DFT results

1. VAlO3 (space group R-3): Boltzmann equation in the hybrid HSE06 ratio of coherences' conductivity κC to total lattice thermal conductivity at 300 K (Boltzmann equation, HSE06) 2.20 %, avg. phonon linewidth/frequency (300 K, BTE, HSE06) 0.97 %
2. Ga2Se5(20-1) (space group C2/m): r2SCAN surface energy γ 0.04 J/m^2
3. CoHf2(332) (space group I4/mcm): r2SCAN surface energy γ 2.17 J/m^2
4. AlCoFeTi(210) (space group F-43m), no spin: r2SCAN surface energy γ 3.27 J/m^2
5. Co2LiS4 (space group Fd-3m): r2SCAN total magnetic moment per atom 0.00 μ_B/atom
6. Hf2Pd3Zn (space group P-3m1): r2SCAN total magnetic moment per atom 0.00 μ_B/atom
7. Bi2PbO6 (space group P4_2/mnm): HSE06 formation energy -0.77 eV/atom
8. BeZn3Te4 (space group P-43m): HSE06 mean atomic volume 27.2 A^3/atom
9. CdCsP (space group P4/nmm): HSE06 total magnetic moment per atom 0.00 μ_B/atom
10. Al8Mn4Ca (space group I4/mmm): r2SCAN total magnetic moment per atom 0.00 μ_B/atom
11. CuBC4N4 (space group P-43m): r2SCAN mean atomic volume 15.6 A^3/atom
12. In2Ti3ZrN2 (space group P3m1): HSE06 theoretical energy gap 0.00 eV